DFT-r2SCAN run on MgNb2Ir3 (P4/mmm, tetragonal) finished: lattice constant a = 2.955 Å, lattice constant c = 10.74 Å
DFT-PBEsol run on CsRhSe2 (P-3m1), (11-20) surface, 7.7 Å film finished: computed band gap = 0.4 eV
DFT-r2SCAN run on Rh3Co7 (Amm2, orthorhombic), (010) face, 12.8 Å film finished: work function = 4.3 eV
HSE03 run on KScSeTe (R3m), (11-20) surface, 6.1 Å film finished: electron affinity = 2.9 eV
HSEsol run on Rh4CoNi5 (C2/m, monoclinic), (110) face, 10.5 Å film (remark: doubtful: the run may have ended in a false, metastable or unconverged electronic or spin state) finished: density of states within about 0.2 eV of the Fermi level = 0.364 states/eV per atom, spin polarisation near the Fermi level = -36.85 %
optB86b-vdW run on Co2ZnAl3 (P4/mmm, tetragonal) finished: density of states within about 0.2 eV of the Fermi level = 0.486 states/eV per atom, spin polarisation near the Fermi level = 18.86 %, largest spin moment on one atom = 0.273 μB
DFT-HSE06 run on cubic K2LiAlH6, neutral missing hydrogen atom, 40-atom cell finished: computed widest gap near the Fermi level = 1.858 eV, computed gap between filled and empty levels = 1.063 eV, net spin moment of the cell = 1 μB, largest spin moment on one atom = 0.072 μB
r2SCAN+D3(BJ) run on Zr2S3Te (C2/m, monoclinic), neutral missing sulfur atom (site 1 of 3), 36-atom cell finished: mean outward shift of the defect site's first shell of neighbours = 0.397 Å, largest shift of a host atom = 0.439 Å
PET-MAD-S 1.6 (machine-learned potential) run on Sn2Si6C7Ge (R3m, rhombohedral), neutral missing tin atom (site 1 of 2), 48-atom cell, from the pure elements finished: formation energy = 4.9 eV
DFT-HSE06 run on YPdAuAg (I-4m2), neutral Y-on-Ag antisite, 32-atom cell finished: density of states within about 0.4 eV of the Fermi level = 0.377 states/eV per atom
DFT-PBEsol run on Zr2TaGe2 (P4/mbm, tetragonal) finished: formation energy = -0.8 eV/atom
DFT-r2SCAN run on CdZn7S6Te2 (P3m1), neutral S vacancy (site 6 of 6), 48-atom cell, from the pure elements finished: formation energy = 4.0 eV
DFT (LDA) run on Cd2Hg5Te7 (I-4m2, tetragonal), thallium substitutional on mercury (site 1 of 3), 1 in 10 (remark: doubtful: it includes the strain energy of another functional's geometry) finished: substitution energy = 0.5 eV
DFT-r2SCAN run on RbNbCl6 (R-3, rhombohedral) finished: shear modulus (Hill average) = 7.46 GPa, Young's modulus (Hill average) = 18.85 GPa, elastic constant C11 = 21.82 GPa, elastic constant C12 = 7.83 GPa, elastic constant C13 = 7.66 GPa, elastic constant C33 = 30.80 GPa
DFT-PBEsol run on RaPo (Fm-3m, cubic), (110) face, 12.9 Å film finished: surface energy = 0.5 J/m2
DFT-r2SCAN run on YSc8 (I4/mmm, tetragonal), (110) face, 20.7 Å film finished: work function = 2.8 eV
DFT (LDA) run on MoCo3Si5 (I-4m2, tetragonal), iridium substitutional on cobalt (next to 8 Si), 1 in 12 (remark: doubtful: it includes the strain energy of another functional's geometry) finished: substitution energy = 0.2 eV
DFT-r2SCAN run on CoPt3 (Pmmm) finished: formation energy = -0.1 eV/atom
DFT (LDA) run on Pb4Sn3S7 (Cm), neutral Pb vacancy (site 3 of 4), 42-atom cell, from the pure elements (remark: doubtful: it includes the strain energy of another functional's geometry) finished: formation energy = 1.9 eV
DFT-PBEsol run on CsScMo2O8 (P-3m1, trigonal), vanadium substitutional on molybdenum, 1 in 6 finished: net spin moment of the cell = 1 μB, largest spin moment on one atom = 0.315 μB
r2SCAN+rVV10 run on NaGeP (P6_3mc, hexagonal), (11-20) face, 5.4 Å film finished: computed band gap = 1.1 eV
DFT-PBEsol run on Ti3In2 (R-3m, rhombohedral), (10-11) face, 11.7 Å film finished: magnetic moment = 0.2 μB/atom
PET-OMat-S (machine-learned potential) run on RuRhCo (I4mm, tetragonal), neutral cobalt antisite on the rhodium site, 27-atom cell, from the pure elements finished: formation energy = 0.3 eV
r2SCAN+D3(BJ) run on TiSnS3Se (Pm, monoclinic), ultrathin sheet, 2 layers (remark: doubtful) finished: ionization potential = 6.3 eV